CaAu2Zn9 in I4_1/amd / r²SCAN / worst-axis ρ0λ 24.9 ×10⁻¹⁶ Ω m²
CeCuPb in P6_3/mmc / r²SCAN / Ce 5d contribution to N(EF) in states per eV per Ce atom 0.18 / Ce 4f contribution to N(EF) in states per eV per Ce atom 0.082 / Cu 3d contribution to N(EF) in states per eV per Cu atom 0.029 / Pb 6s contribution to N(EF) in states per eV per Pb atom 0.002 / Pb 6p contribution to N(EF) in states per eV per Pb atom 0.069
LaReCdH6 in F-43m / r²SCAN / ΔE_hull 0.0 meV per atom / cohesive energy (E_coh) 3.29 eV per atom / density 7.70 g/cm³ / formation energy E_f calculated with spin–orbit coupling (SOC) -0.328 eV per atom
ScZrMoO6 in P4_2nm / r2SCAN+U / hydrostatic pressure coefficient of the energy gap -6.1 meV/GPa / calculated band gap volume deformation potential 1.28 eV / calculated rate of change of the minimum vertical gap with the natural logarithm of volume 1.28 eV / volume dependence of the magnetic moment, ∂ln m/∂ln V 0.44 / bulk modulus of elasticity 210 GPa
Gd6IrCl10 in P-1 / r2SCAN+rVV10 / modulus of the Gd atomic spin moment with SO coupling 7.00 μ_B
Y3Rh2PtIn3 in P-62m / r²SCAN / ΔEf -0.91 eV per atom
CaNiAs2 in I-4m2 / r²SCAN / dNN(Ni–As) 2.31 Å / dNN(Ca–As) 3.10 Å
AgNiF3 in Cmcm / r2SCAN+U / ΔE to next VB (same spin) 0.00 eV
Co2AsTe2 in P63/mmc / r2SCAN+rVV10 (remark: metallic, and in good metals electrons carry most of the heat) / B/G 1.95 / vl 3.54 km/s / transverse speed of sound 1.95 km/s / mean sound velocity vm 2.18 km/s / Debye temperature θD 243 K / minimum phonon thermal conductivity 0.58 W/m-K
Ca2Ni3RhP4 in P-4m2 / r²SCAN / average QTAIM charge of Ca 1.39 e / average QTAIM charge of Ni -0.02 e / average QTAIM charge of Rh -0.34 e / average QTAIM charge of P -0.60 e
YScTi2Ge2 in P4mm / r²SCAN / volume dependence of the magnetic moment, ∂ln m/∂ln V 0.46 / bulk modulus of elasticity 96.6 GPa
WNiIr in Imm2 / r²SCAN / shear elastic modulus 137 GPa / Young's modulus of elasticity 360 GPa / Poisson's ratio σ 0.31 / density 17.8 g/cm³ / bulk modulus of elasticity 320 GPa / AU 1.2
Zr2Pd2In in P4_2/mnm / r²SCAN / free-carrier plasma energy without interband screening 3.03 eV / lowest principal unscreened plasma frequency 2.39 eV / position of the lowest plasmon resonance 13.05 eV / αs (opaque sample) 42 % / fraction of daylight transmitted by a 10-nm-thick film 19 % / width of the energy range where the principal components of Re ε differ in sign 0.00 eV
YScSe3 in Imm2 / r2SCAN+rVV10 shifted to the HSE06 gap / calculated blueshift of the absorption onset from the bandgap 0.69 eV / optical absorption edge at 10 μm⁻¹ (direct transitions only) 2.93 eV / linear absorption coefficient (direct transitions, 589 nm) 0.00 per μm / ideal solar cell efficiency η (thickness L = 0.5 μm, direct absorption) 9.7 %
CuInSn in F-43m / r²SCAN / CIELAB lightness 92 / a* coordinate in CIELAB color space -1 / color parameter b* 1 / C*ab 1
Mg2AuIn8 in P4/mmm / r²SCAN / worst-axis ρ0λ 11.1 ×10⁻¹⁶ Ω m²